We ran ωB97M-V//ωB97X-D3(BJ) on the gas-phase dissociative ionization e⁻ + WCl5(NHtBu) → WCl4(NHtBu)⁺ + Cl + 2 e⁻ (remark: not checked against measurements) and found that its thermochemical onset at 0 K is 9.84 eV.
We ran PBE0-D3(BJ)//ωB97X-D3(BJ) on the gas-phase ion-pair formation e⁻ + MgCp2(NH3) → MgCp2⁻ + NH3⁺ + e⁻ (remark: not checked against measurements) and found that its thermochemical onset at 0 K is 10.63 eV.
When the gas-phase dissociative ionization e⁻ + Co(CO)(NO)(thf) → Co(NO)(thf) + CO⁺ + 2 e⁻ (thf: tetrahydrofuran) is calculated with r2SCAN-D4//ωB97X-D3(BJ) (remark: not checked against measurements), the thermochemical onset at 0 K is 15.89 eV.
When the electron-induced fragmentation of a free TeCl(NiPr2) molecule into TeCl + NiPr2⁺ + 2e⁻ with the ion in a rearranged structure is calculated with ωB97M-V//ωB97X-D3(BJ) (remark: not checked against measurements), the thermochemical onset at 0 K is 6.55 eV.
When the gas-phase dissociative ionization of CoCl2(thf) forming the CoCl2⁺ ion and neutral tetrahydrofuran plus 2 e⁻ (thf: tetrahydrofuran) is calculated with PBE0-D3(BJ)//ωB97X-D3(BJ) (remark: not checked against measurements), the thermochemical onset at 0 K is 11.38 eV.
When gas-phase e⁻ + NbCl5(tetrahydrofuran) → NbCl4(tetrahydrofuran)⁺ + Cl + 2 e⁻ (thf: tetrahydrofuran) is calculated with B2GP-PLYP-D3(BJ)//ωB97X-D3(BJ) (remark: not checked against measurements), the thermochemical onset at 0 K is 9.97 eV.
When the gas-phase dissociative electron attachment e⁻ + Pd(OH)(dmap) → Pd(dmap)⁻ (rearranged) + OH (dmap: 1-dimethylamino-2-propoxo) is calculated with B2GP-PLYP-D3(BJ)//ωB97X-D3(BJ) (remark: not checked against measurements), the thermochemical onset at 0 K is 2.05 eV.
We ran PBE0-D3(BJ)//ωB97X-D3(BJ) on the gas-phase dissociative electron attachment e⁻ + SbCl2(OtBu) → SbCl2⁻ + OtBu (remark: not checked against measurements; a ground state's spin is unsure) and found that its thermochemical onset at 0 K is 1.18 eV.
We ran PBE0-D3(BJ)//ωB97X-D3(BJ) on the gas-phase dissociative ionization e⁻ + Cr(CO)4(NCMe) → Cr(CO)3(NCMe) + CO⁺ + 2 e⁻ (NCMe: acetonitrile) (remark: not checked against measurements) and found that its thermochemical onset at 0 K is 15.38 eV.
We ran B2GP-PLYP-D3(BJ)//ωB97X-D3(BJ) on the gas-phase dissociative electron attachment e⁻ + GaCl2(hfac) → GaCl(hfac) + Cl⁻ (hfac: hexafluoroacetylacetonato) (remark: not checked against measurements) and found that its thermochemical onset at 0 K is 0.88 eV.
When the gas-phase dissociative electron attachment e⁻ + Mg(NH2)(NEt2) → Mg(NEt2)⁻ + NH2 is calculated with CCSD(T)//ωB97X-D3(BJ) (remark: not checked against measurements), the thermochemical onset at 0 K is 2.56 eV.
When the gas-phase dissociative electron attachment e⁻ + GeCl2(OEt) → GeCl(OEt)⁻ + Cl is calculated with CCSD(T)//ωB97X-D3(BJ) (remark: not checked against measurements), the thermochemical onset at 0 K is 1.00 eV.